DFT results

crystal, system, method, remark, result
bare non-crystalline InGaZnO4, "F atom (in CF; bonded to C) of reacted CF2 (split into CF (on Ga and O) and F (on Ga and Zn)), surface concentration Γ = 0.86 nm⁻²", PBEsol ΔSCF on r2SCAN+rVV10 geometries, "its lab check passed, but had no case like this; one small patch, and a learned potential made the glass; other products may be lower; less sure, as electrons probably drifted into a level that the hole pulls down", "F 1s binding energy (referenced to the vacuum level of the adsorbate-free surface, calibrated to one measured line) 694.01 eV"
fluorinated monoclinic HfO2(-111) surface (18.3 F/nm²), "surface F atom (bonded to 2 Hf; 0.5 Å below the adsorbate-free surface's top heavy atom) beside intact adsorbed SiMe3(NMe2), surface concentration Γ = 0.76 nm⁻²", r2SCAN ΔSCF on r2SCAN+rVV10 geometries, "its lab check passed, but had no case like this; the surface is metastable, as it has a lower form; a bond of the surface opens", "F 1s binding energy (referenced to the vacuum level of the adsorbate-free surface, calibrated to one measured line) 691.91 eV"
Si-terminated bare CoSi2(111) surface (outermost trilayer Si-Co-Si), "F atom (in CF2; bonded to C; one of 2 alike) of reacted CF3 (split into CF2 (on Co and Si) and F (on Si)), surface concentration Γ = 0.91 nm⁻²", r2SCAN ΔSCF on r2SCAN+rVV10 geometries, "its lab check passed, but had no case like this; other products may be lower", "F 1s core-level binding energy (CLBE, Fermi-level reference, aligned to one measured peak) 685.55 eV"
adsorbate-free W (110) facet, "F atom (in F5W; bonded to W, and to W of the surface; one of 4 alike) of the adsorbed product of the step WF6 → WF5* + F*, surface concentration Γ = 0.88 nm⁻²", PBEsol ΔSCF on r2SCAN+rVV10 geometries, "its lab check passed, but had no case like this; the product may have lower forms", "F 1s core-level binding energy (CLBE, Fermi-level reference, aligned to one measured peak) 684.58 eV"
Cl–Si(100)(2×1) with one Si–Cl bond per dimer atom, "F atom (bonded to Si of the surface; 1.4 Å below the adsorbate-free surface's top heavy atom) of reacted XeF2 (split into Xe (with no bond to the surface) and 2 × F (on Si)), surface concentration Γ = 0.85 nm⁻²", r2SCAN ΔSCF on r2SCAN+rVV10 geometries, "its lab check passed, but had no case like this; other products may be lower", "F 1s binding energy (referenced to the vacuum level of the adsorbate-free surface, calibrated to one measured line) 691.60 eV"
α-cristobalite SiO2(101) with 2.4 OSiMe3 and 2.4 OH per nm², "F atom (bonded to Si of the surface) of reacted XeF2 (split into Xe (with no bond to the surface), F (on Si) and CH3F (with CH3 from the slab, with no bond to the surface)), coverage 0.61 per nm²", HSE06 ΔSCF on r2SCAN+rVV10 geometries, "its lab check passed, but had no case like this; one of several forms of this termination; other products may be lower", "F 1s binding energy (referenced to the vacuum level of the adsorbate-free surface, calibrated to one measured line) 691.16 eV"
clean (110)-oriented NiAl surface, "F atom (bonded to Mo; F-Mo 1.85 Å) of intact adsorbed MoF6, surface concentration Γ = 1.08 nm⁻²", r2SCAN ΔSCF on r2SCAN+rVV10 geometries, "its lab check passed, but had no case like this; partly dissociated, with a bond stretched by over 18%", "F 1s core-level binding energy (CLBE, Fermi-level reference, aligned to one measured peak) 683.76 eV"
hydroxylated α-Al2O3(0001) termination with 15.3 μ-OH/nm², "F atom (bonded to Mo) of intact adsorbed MoF6, surface concentration Γ = 0.73 nm⁻²", r2SCAN ΔSCF on r2SCAN+rVV10 geometries, "its lab check passed, but had no case like this; a bond of the surface opens; less sure, as electrons probably drifted into a level that the hole pulls down; a charge-transfer final state, so the main line may lie higher", "F 1s binding energy (referenced to the vacuum level of the adsorbate-free surface, calibrated to one measured line) 689.37 eV"
"Mo(110)-(2×1)-O (θ = 1/2, 3-fold hollow sites)", "F atom (bonded to 3 Mo of the surface; one of 2 alike) of reacted MoF6 (split into F4Mo (on Mo and O) and 2 × F (on Mo)), surface concentration Γ = 0.89 nm⁻²", PBEsol ΔSCF on r2SCAN+rVV10 geometries, "its lab check passed, but had no case like this; other products may be lower", "F 1s core-level binding energy (CLBE, Fermi-level reference, aligned to one measured peak) 684.67 eV"
bare anatase TiO2(101), "F atom (bonded to 2 Ti of the surface) of reacted F2 (split into 2 × F (on Ti)), coverage 0.86 per nm²", r2SCAN ΔSCF on r2SCAN+rVV10 geometries, "its lab check passed, but had no case like this; other products may be lower", "F 1s binding energy (referenced to the vacuum level of the adsorbate-free surface, calibrated to one measured line) 690.24 eV"
"TaN(100) (cubic, clean, distorted)", "F atom (bonded to Mo, and to Ta of the surface; one of 4 alike) of intact adsorbed MoF6, surface concentration Γ = 0.65 nm⁻²", r2SCAN ΔSCF on r2SCAN+rVV10 geometries, "its lab check passed, but had no case like this; the thin slab distorts; the surface is metastable, as it has a lower form; the slab is probably too thin, so it may be 0.4 eV off; at best metastable, as a reacted form is lower", "F 1s core-level binding energy (CLBE, Fermi-level reference, aligned to one measured peak) 684.82 eV"
bare MgO(100), "F atom (bonded to 2 Mg of the surface) of reacted F2 (split into 2 × F (on Mg)), coverage 0.71 per nm²", PBEsol ΔSCF on r2SCAN+rVV10 geometries, "its lab check passed, but had no case like this; other products may be lower", "F 1s binding energy (referenced to the vacuum level of the adsorbate-free surface, calibrated to one measured line) 687.98 eV"
(100)-oriented Si0.5Ge0.5 in the 2×1 dimer reconstruction with one chemisorbed H at every dimer atom, "F atom (bonded to Si of the surface) of reacted NF3 (split into F2N (on Ge) and F (on Si)), surface concentration Γ = 0.82 nm⁻²", PBEsol ΔSCF on r2SCAN+rVV10 geometries, one random arrangement of the alloy; other products may be lower, "F 1s binding energy (referenced to the vacuum level of the adsorbate-free surface, calibrated to one measured line) 690.23 eV"
bare AlN(10-10), "F atom (bonded to Al of the surface) of reacted HF (split into F (on Al) and H (on N)), coverage 1.08 per nm²", HSE06 ΔSCF on r2SCAN+rVV10 geometries, "its lab check passed, but had no case like this; other products may be lower", "F 1s binding energy (referenced to the vacuum level of the adsorbate-free surface, calibrated to one measured line) 689.13 eV"
SiO2 film on the Si(001) substrate in model 2, added F atom (bonded to 1 Si at 1.61 Å; 0.3 Å into the Si from the interface) at an O vacancy with added 2 F (charge 0; 0.4 Å into the amorphous SiO2 from the interface) in a stack, HSE06 ΔSCF, atoms' shifts narrowly missed their lab check; one small model of the interface, "XPS binding energy of F 1s from the silicon valence-band edge, calibrated to a single measured peak 684.85 eV"
fluorinated (001)-oriented m-ZrO2 slab with 7.5 bridge-bonded F atoms per nm², surface F atom (bonded to 2 Zr; 0.6 Å below the surface's top heavy atom; one of 4 alike), HSE06 ΔSCF on r2SCAN+rVV10 geometries, "its lab check passed, but had no case like this", vacuum-referenced F 1s core-level binding energy calibrated against one experimental peak 691.13 eV
"Ru(0001)-p(2×2)-O (θ = 1/4, hcp sites)", "F atom (bonded to Ru of the surface; one of 2 alike) of reacted F2 (split into 2 × F (on Ru)), surface concentration Γ = 0.99 nm⁻²", PBEsol ΔSCF on r2SCAN+rVV10 geometries, "its lab check passed, but had no case like this; other products may be lower", "F 1s core-level binding energy (CLBE, Fermi-level reference, aligned to one measured peak) 682.15 eV"
"fluorinated wurtzite ZnO(10-10), with 11.9 F per nm²", surface F atom (bonded to 3 Zn; 1.9 Å below the surface's top heavy atom; one of 4 alike), HSE06 ΔSCF on r2SCAN+rVV10 geometries, "its lab check passed, but had no case like this; the surface is metastable, as it has a lower form", vacuum-referenced F 1s core-level binding energy calibrated against one experimental peak 692.01 eV
bare Cu(111), "F atom (bonded to Mo; F-Mo 1.83 Å; one of 2 alike) of intact adsorbed MoF6, coverage 1.14 per nm²", RPBE ΔSCF on r2SCAN+rVV10 geometries, "its lab check passed, but had no case like this; a charge-transfer final state, so the main line may lie higher", "F 1s core-level binding energy (CLBE, Fermi-level reference, aligned to one measured peak) 683.48 eV"
β-Si3N4 (0001) facet functionalized with NH2 at 6.0/nm² and NH at 6.0/nm², "F atom (in F4H2MoN; bonded to Mo; accepting an H bond from N; one of 3 alike) of the adsorbed product of the step N-MoF5* + NH3 → N-MoF4(NH2)* + HF (earlier: MoF6 binds at N-H and loses F as HF), surface concentration Γ = 0.67 nm⁻²", HSE06 ΔSCF on r2SCAN+rVV10 geometries, "its lab check passed, but had no case like this; the product may have lower forms", "F 1s binding energy (referenced to the vacuum level of the adsorbate-free surface, calibrated to one measured line) 687.67 eV"
adsorbate-free Ir (111) facet, "F atom (bonded to Ir of the surface; one of 3 alike) of reacted ClF3 (split into Cl (on Ir) and 3 × F (on Ir)), surface concentration Γ = 0.98 nm⁻²", RPBE ΔSCF on r2SCAN+rVV10 geometries, "its lab check passed, but had no case like this; other products may be lower", "F 1s core-level binding energy (CLBE, Fermi-level reference, aligned to one measured peak) 681.91 eV"
adsorbate-free Rh (111) facet, "F atom (bonded to 3 Rh of the surface) of adsorbed atomic F, surface concentration Γ = 1.01 nm⁻²", r2SCAN ΔSCF on r2SCAN+rVV10 geometries, "its lab check passed, but had no case like this", "F 1s core-level binding energy (CLBE, Fermi-level reference, aligned to one measured peak) 682.73 eV"
"fluorinated rutile GeO2(110) surface (5.6 terminal F/nm², 5.6 bridging F/nm²)", surface F atom (bonded to 2 Ge; 0.7 Å below the surface's top heavy atom; one of 6 alike), PBEsol ΔSCF on r2SCAN+rVV10 geometries, "its lab check passed, but had no case like this", vacuum-referenced F 1s core-level binding energy calibrated against one experimental peak 693.69 eV
gaseous chlorine trifluoride (ClF3), "F atom (bonded to Cl; F-Cl 1.71 Å; one of 2 alike), isolated molecule", HSE06 ΔSCF on r2SCAN+rVV10 geometries, -, vacuum-referenced F 1s core-level binding energy calibrated against one experimental peak 692.23 eV; ΔBE(F 1s) vs. F bonded to H in HF(g) -2.08 eV
clean (110)-oriented RuAl surface, "F atom (bonded to C; one of 6 alike) of intact adsorbed hexafluorobutadiene, surface concentration Γ = 1.00 nm⁻²", RPBE ΔSCF on r2SCAN+rVV10 geometries, "its lab check passed, but had no case like this; at best metastable, as a reacted form is lower", "F 1s core-level binding energy (CLBE, Fermi-level reference, aligned to one measured peak) 685.92 eV"
bilayer of a-HfO2 on top of a-InGaZnO4, added F atom (bonded to 2 Hf at 2.06 to 2.26 Å with an angle of 119°; 2.7 Å into the amorphous HfO2 from the interface) at an O vacancy with added 2 F (charge +2; 0.9 Å into the amorphous HfO2 from the interface) in a stack, PBEsol ΔSCF on HSE06 geometries, atoms' shifts narrowly missed their lab check; one small model of the interface; includes a wider rearrangement of the stack; atoms move off their sites, "F 1s binding energy relative to the valence band maximum of amorphous InGaZnO4, calibrated to one measured peak 683.29 eV"